Simulation summary

## reaction Ir(acac)(CO)* → Ir(acac)* + CO* on Ir(111), acac: acetylacetonate
harmonic transition-state theory on rev-vdW-DF2 results
remark: this method missed its lab check on barriers
decadic logarithm of the forward rate coefficient in s⁻¹ at 200 °C: 8.6
decadic logarithm of the forward rate coefficient in s⁻¹ at 300 °C: 9.2
decadic logarithm of the forward rate coefficient in s⁻¹ at 400 °C: 9.6
lg(k_rev/s⁻¹) at 300 °C, site-normalised, unit coverages: 9.5

## the reaction Ru(acac)2(CO)2* → Ru(CH3C(O)CHC(CH2)O)(acac)(CO)2* + H* on Ru(0001) precovered with 5.0 H per nm², 1.59 nm² cell, acac: acetylacetonate
harmonic transition-state theory on rev-vdW-DF2 results
remark: this method missed its lab check on clean surfaces' barriers; the search may have missed a lower arrangement of the layer; may be too fast, as any rise to the separated fragments isn't counted
decadic logarithm of the forward rate coefficient in s⁻¹ at 200 °C: 13.0
decadic logarithm of the forward rate coefficient in s⁻¹ at 300 °C: 13.1
decadic logarithm of the forward rate coefficient in s⁻¹ at 400 °C: 13.1